Computed values

Q: What does r2SCAN+U with independent particles and r2SCAN+U's gap give for Rb4V2O7 [C2/m] (gap: own, wavelength: 589, thickness: 300)?
A: The spread of the onset of absorption between polarisations is 0.15 eV, the absorption coefficient at 589 nm is 0.00 per μm, the limiting solar efficiency of a film 300 nm thick is 0.019 %, the electronic permittivity by independent particles is 3.36 and the Abbe number is 18.0.

Q: What does r2SCAN+U with independent particles and r2SCAN+U's gap give for HfV2O6 [Pbcn]?
A: The spread of the onset of absorption between polarisations is 0.31 eV, the electronic permittivity by independent particles is 7.32, the absorption coefficient at 589 nm is 10.11 per μm and the limiting solar efficiency of a film 30 nm thick is 4.9 %.

Task: estimate the r2SCAN with independent particles and HSE06's gap result for Ge3TeSe2 [P3m1].
Answer: spread of the onset of absorption between polarisations 0.14 eV, electronic permittivity by independent particles 27.17, limiting solar efficiency of a film 500 nm thick 20.3 % and absorption coefficient at 589 nm 73.87 per μm

Q: What does r2SCAN+rVV10 with independent particles and HSE06's gap give for Cu2Ga2Se3S [C2] (gap: HSE06, wavelength: 589, thickness: 500)?
A: The spread of the onset of absorption between polarisations is 0.16 eV, the absorption coefficient at 589 nm is 4.58 per μm, the limiting solar efficiency of a film 500 nm thick is 27.3 % and the electronic permittivity by independent particles is 7.75.